DFT results

* clean GaAs(110), surface Ga atom (bonded to 3 As, and to F of the adsorbate; 0.2 Å below the adsorbate-free surface's top heavy atom) beside reacted F2 (split into F (on As) and F (on Ga)), θ = 0.74 nm⁻²: r2SCAN ΔSCF on r2SCAN+rVV10 geometries (remark: its lab check passed, but had no case like this; other products may be lower) Ga 2p3/2 binding energy shift relative to the substrate peak -0.04 eV, Ga 2p3/2 core-level shift excluding final-state screening, relative to the same line of the substrate -0.60 eV, final-state term of ΔEB(Ga 2p3/2) relative to the substrate peak 0.56 eV
* clean β-Ga₂O₃(010) surface, surface Ga atom (bonded to 3 O, and to N of the adsorbate; 0.1 Å below the adsorbate-free surface's top heavy atom) beside the adsorbed product of the step NH3 → NH2* + H* (NH3 dissociates at a bond to H), θ = 0.73 nm⁻²: PBEsol ΔSCF on r2SCAN+rVV10 geometries (remark: its lab check passed, but had no case like this; the surface is metastable, as it has a lower form; the product may have lower forms) Ga 2p3/2 binding energy shift relative to the substrate peak 0.75 eV